Computed values

Calculations on Au4InSb3O8 [No. 166] with SevenNet-0 (machine-learned potential) (remark: doubtful: the cell and its end members may not have kept one structure) yield a formation energy referenced to the R-3m phases of AuInO2 and AuSbO2 of 2.582 meV/atom.